1. InPtAgGa (F-43m): GGA-PBEsol formation energy -0.07 eV/atom
2. AlGa$_2$Sb$_3$ (Cc): RPBE (remark: doubtful: it includes the strain energy of another functional's geometry) formation energy -0.18 eV/atom
3. SnBa$_2$GeF$_8$ (P4mm): r²SCAN+rVV10 formation energy -3.32 eV/atom
4. V2WMoSe8 (P-6m2): GGA-PBE (remark: doubtful: it includes the strain energy of another functional's geometry) formation energy -0.65 eV/atom
5. Ge$_2$SbGaSe$_5$ (P3m1): rev-vdW-DF2 formation energy -0.30 eV/atom
6. GaZnMg$_{14}$ (Amm2): PET-OMat-S (machine-learned potential) formation energy -0.02 eV/atom
7. molybdenum monoarsenide (P6$_3$/mmc): r²SCAN+rVV10 (remark: doubtful: it includes the strain energy of another functional's geometry) formation energy -0.27 eV/atom
8. In2GaAlSb4 (Pmm2): GGA-PBE (remark: doubtful: it includes the strain energy of another functional's geometry) formation energy -0.14 eV/atom
9. CoCsO$_2$ (Cmce): PBE+U formation energy -1.53 eV/atom
10. vaterite calcium carbonate (Ama2 model): r²SCAN formation energy -2.41 eV/atom [experimental value: CaCO3 (marble (calcite), R-3c): formation enthalpy = -1207 kJ/mol (298 K)]
11. antiperovskite Co$_3$MgC (Pm$\bar{3}$m): PET-OMat-S (machine-learned potential) formation energy -0.10 eV/atom
12. VHfNa$_2$O$_4$ (P4/mmm): DFT-LDA (remark: doubtful: it includes the strain energy of another functional's geometry) formation energy -2.51 eV/atom
13. Al$_4$AsN$_3$ (P$\bar{4}$3m): r²SCAN formation energy -1.01 eV/atom
14. Co$_2$RuSi$_6$ (P$\bar{3}$m1): rSCAN (remark: doubtful: it includes the strain energy of another functional's geometry) formation energy -0.35 eV/atom
15. In$_8$NiCuMn$_2$ (P422): MACE-MPA-0 (machine-learned potential) formation energy 0.01 eV/atom
16. TiP-type ZrAs (P63/mmc): PET-OMat-S (machine-learned potential) formation energy -1.15 eV/atom
17. S4VW (No. 187): GGA-PBE (remark: doubtful: it includes the strain energy of another functional's geometry) formation energy -0.89 eV/atom
18. Cd$_3$SnSe$_2$Te$_2$ (C2/m): GGA-PBEsol formation energy -0.37 eV/atom
19. AlYB$_2$N$_4$ (P$\bar{6}$m2): DFT-LDA (remark: doubtful: it includes the strain energy of another functional's geometry) formation energy 0.16 eV/atom
20. chalcopyrite silver gallium diselenide (I$\bar{4}$2d): MACE-MPA-0 (machine-learned potential) formation energy -0.47 eV/atom [experimental value: formation enthalpy = -239.4 kJ/mol, or -0.6203 eV/atom (298 K, EMF)]
21. Ba2ZrPbO6 (P4/mmm): DFT-LDA formation energy -2.89 eV/atom
22. Sn$_2$Pb$_4$P$_2$O$_{13}$ (Imm2): SevenNet-l3i5 (machine-learned potential) formation energy -1.45 eV/atom
23. Ga$_2$CdPdCa (P4/nmm): rev-vdW-DF2 (remark: doubtful: it includes the strain energy of another functional's geometry) formation energy -0.53 eV/atom
24. Al$_4$GaIn$_2$Sb$_7$ (Imm2): LAK (remark: doubtful: it includes the strain energy of another functional's geometry) formation energy -0.26 eV/atom
25. Mn$_2$P$_2$S$_3$Se$_3$ (Cm): rSCAN (remark: doubtful: it includes the strain energy of another functional's geometry) formation energy -0.57 eV/atom
26. Al$_2$LaRbGe$_2$ (Pmm2): GGA-PBEsol formation energy -0.30 eV/atom
27. TiTaMoCo9 (P4mm): GGA-PBEsol formation energy -0.22 eV/atom
28. CoWGe (P$\bar{6}$2m), FM state: r²SCAN (remark: doubtful: it includes the strain energy of another functional's geometry) formation energy 0.13 eV/atom
29. GaInSc$_2$O$_6$ (P1), P1 ordered phase, 50% dissimilar pairs: GGA-PBE formation energy -2.51 eV/atom
30. Zn3Cd3STe5 (Pmmm): MACE-MPA-0 (machine-learned potential) formation energy -0.26 eV/atom
31. Ga$_3$PAs$_2$ (Imm2): rSCAN (remark: doubtful: it includes the strain energy of another functional's geometry) formation energy -0.47 eV/atom
32. LiScO2 (P41212): MACE-MPA-0+D3(BJ) (machine-learned potential) formation energy -3.03 eV/atom